| Formula | System | Theory | Shortest bond from adsorbate C to surface Pd [angstrom] |
|---|---|---|---|
| phenylamine adsorbed on an unpassivated palladium (111) surface | coverage 0.95 per nm², intact | rev-vdW-DF2 | 2.19 |